Calculated properties

[GGA-PBEsol] Zn2Ir4TiHf (space group I-4m2), (001) plane strained biaxially by +0.8%: atomic volume = 14.6 A^3/atom
[r²SCAN] PtCoSi (space group P6_3/mmc): density = 12.66 g/cm³, average nearest-neighbor distance = 2.410 angstrom, length of lattice vector a = 3.957 angstrom, lattice parameter c = 5.459 angstrom, mean Pt-site bond distance (CN = 14) = 2.671 angstrom
[optPBE-vdW] Ti2FePd9 (space group P4/mmm): magnetic moment = 0.36 μB/atom
[rev-vdW-DF2] GaYI (space group P-3m1): electronic density of states near the Fermi level (within about 0.2 eV) = 0.223 states/eV per atom